Computed values

hexagonal Laves phase TaCr₂, (112̄0) biaxial strain, ε = +1.2% by PBE → out-of-plane strain ε_⊥ for the (112̄0) orientation -1.175 %
tetragonal Co₂NiSi₆ [No. 139], +2% strain applied along the [110] axis by GFN1-xTB (tight binding) → atomic volume 14 Å³ per atom
monoclinic Li₂MnFeO₄ [No. 3], -0.75% strain applied along the [010] axis by PBEsol → net magnetization 0.0 μB per atom
KNbS3 [R3m] by GW (G0W0 from LDA) → computed band gap 1.6 eV